{"compound": "LiPd7", "space_group": "Fm-3m", "method": "r2SCAN", "density ρ [g/cm3]": 10.70, "energy above the lowest-energy combination of other phases [meV/atom]": -18, "crystal binding energy relative to isolated atoms [eV/atom]": 3.95, "density of states at the Fermi energy [per eV per atom]": 1.12}
{"compound": "Al3CaZn", "space_group": "I4mm", "method": "PBEsol", "lowest principal resistivity ρ_min at 300 K (phonon scattering only) [micro-ohm cm]": 7.53, "maximum-to-minimum directional resistivity ratio": 4.87, "electron-phonon resistivity at 77 K in the Ziman approximation [micro-ohm cm]": 1.26, "temperature coefficient of the phonon-limited resistivity at 300 K [% per K]": 0.384, "electron momentum relaxation time at 300 K (Drude model) [fs]": 21.9, "ħω_p (PBEsol) [eV]": 4.67}
{"compound": "IrRh8", "space_group": "I4/mmm", "method": "r2SCAN", "volume [A^3/atom]": 14}
{"compound": "YBiV2O8", "space_group": "I-4m2", "method": "r2SCAN", "shear modulus of elasticity [GPa]": 45, "E-modulus [GPa]": 121}
{"compound": "Cs4F6Mg", "space_group": "R-3c", "method": "r2SCAN+rVV10", "formation energy from the elements [eV/atom]": -3.2}
{"compound": "Cu2GeMgSe4", "space_group": "I-42m", "method": "Boltzmann equation in r2SCAN+rVV10", "off-diagonal share of the lattice thermal conductivity at 300 K from r2SCAN Boltzmann transport [%]": 2.00, "max-to-min anisotropy ratio of the phonon thermal conductivity at 300 K from r²SCAN BTE calculations": 1.16, "smallest eigenvalue of the κ_L tensor at 300 K (r2SCAN-BTE) [W/m·K]": 4.38, "mean fractional phonon linewidth at T = 300 K from r²SCAN Boltzmann transport calculations [%]": 2.30, "κ_l,avg (300 K, phonon BTE, r2SCAN) [W/m·K]": 4.84}
{"compound": "Mo4Ta3Ti2", "space_group": "I4/mmm", "system": "spin-orbit: if heavy", "method": "the bands' velocities (r2SCAN, with PBEsol's spin-orbit correction)", "ħω_p (r²SCAN) [eV]": 5.92}
{"compound": "Co3Ga2Y", "space_group": "P6/mmm", "method": "r2SCAN", "shear modulus of elasticity [GPa]": 59, "E-modulus [GPa]": 154}
{"compound": "Mg3Ag6Zn", "space_group": "P4mm", "method": "r2SCAN, for the best-conducting or the mean polarisation", "lowest plasmon energy (best-conducting or mean polarization) [eV]": 7.50}
{"compound": "delafossite CuFeO2", "space_group": "R-3m", "method": "Boltzmann equation in r2SCAN+U", "proportion of κ_lat due to intermode phonon tunnelling at 300 K (Boltzmann transport, r²SCAN+U) [%]": 0.73, "r2SCAN+U BTE mode-averaged phonon linewidth normalized by frequency at 300 K [%]": 1.97}
{"compound": "GaGe3Ho4", "space_group": "Pmm2", "method": "anisotropic Eliashberg theory in r2SCAN", "anisotropic Eliashberg T_c (r2SCAN, with any spin-orbit correction) [K]": 0.0}
{"compound": "lambda-MnO2", "method": "r2SCAN+U", "K_0 [GPa]": 112, "lab value": "MnO2 (pyrolusite, P42/mnm): bulk modulus = 260 GPa (isothermal)"}
{"compound": "Pd2Se", "space_group": "Pnma", "system": "(100) face", "method": "r2SCAN", "surface energy σ [J m-2]": 0.6}
{"compound": "CePtZn", "space_group": "Pnma", "system": "(100) surface", "method": "r2SCAN", "surface energy σ [J m-2]": 1.2}
{"compound": "B2Fe7Sc3", "space_group": "R-3m", "system": "(01-18) face", "method": "r2SCAN", "surface energy σ [J m-2]": 2.4}
{"compound": "C4GaTi3", "space_group": "Pm-3m", "system": "wavelength: 532, thickness: 10", "method": "PBEsol", "CIE 1976 colour parameter b*": 1, "C*_ab": 3, "solar absorptivity of a planar surface [%]": 41, "T_vis (daylight, 10 nm thick film) [%]": 17, "width of the energy window where the principal components of Re ε differ in sign [eV]": 0.00, "ΔR between polarizations at 532 nm [points]": 0}
{"compound": "InO6Y3", "space_group": "Ia-3", "method": "HSE06", "volume [A^3/atom]": 14}
{"compound": "Bi2Mg2Yb", "space_group": "P-3m1", "method": "r2SCAN+rVV10", "shear modulus of elasticity [GPa]": 27, "E-modulus [GPa]": 68}
{"compound": "CaPd2Au3", "space_group": "Cmmm", "method": "r2SCAN", "formation energy from the elements [eV/atom]": -0.4}
{"compound": "AlGe3Ni4", "space_group": "R3", "method": "r2SCAN", "net magnetization [Bohr magnetons per atom]": 0.0}
{"compound": "MgNb2O9Sr3", "space_group": "P-3m1", "method": "r2SCAN", "computed E_g (direct) [eV]": 3.49}
{"compound": "AlCo2Na3O6", "space_group": "P-3m1", "method": "r2SCAN+U", "shear modulus of elasticity [GPa]": 106, "E-modulus [GPa]": 260}
{"compound": "CeGeSi", "space_group": "I41md", "method": "r2SCAN", "volume [A^3/atom]": 22}
{"compound": "orthorhombic As2Ni3O8", "system": "temperature: 300, grain: 50, mass of: Ni, mass: 138.9", "method": "Boltzmann equation in r2SCAN+U, with Ni's mass set to 138.9", "remark": "without scattering by spins", "κ_l,avg (300 K, BTE, r2SCAN+U, mass of one element modified) [W/m·K]": 12.53, "maximum directional κ_lat at T = 300 K from the phonon BTE with r²SCAN+U force constants and an artificial mass for one element [W/m·K]": 13.82, "κ_lat along the lowest-conductivity axis (T = 300 K, BTE, r²SCAN+U, mass of one atomic species changed) [W/m·K]": 11.21, "max/min anisotropy of κ_lat at 300 K from the r2SCAN+U phonon BTE with mass substitution on one element": 1.23, "mean lattice thermal conductivity κ_l at 300 K with all elements monoisotopic and one assigned a different mass (Boltzmann transport, r2SCAN with a Hubbard U) [W/m·K]": 12.82, "κ_L along a at 300 K (r2SCAN+U BTE, one element's mass changed) [W/m·K]": 12.57}